Calculated properties

AgHg₂AsBr₂ (space group Pna2₁, no. 33); r2SCAN; ρ_calc: 6.90 g/cm^3; decomposition energy ΔEd (compound minus competing phases): 19 meV atom⁻¹; cohesive energy (E_coh): 1.90 eV per atom
Na4CuAgSb2 (space group Amm2); r²SCAN+rVV10, averaged at 300 K; average hole effective mass: 0.56 mₑ
Ga₂OF₂ (space group C2/c, no. 15); r²SCAN+rVV10; ρ_calc: 4.19 g/cm^3; decomposition energy ΔEd (compound minus competing phases): 165 meV atom⁻¹; cohesive energy (E_coh): 4.26 eV per atom
Nb2N (space group I41/amd); r2SCAN; E_f: -0.95 eV per atom; vs expt.: Nb2N (phase not stated): formation enthalpy -248.6 kJ/mol, or -0.8589 eV/atom (298 K)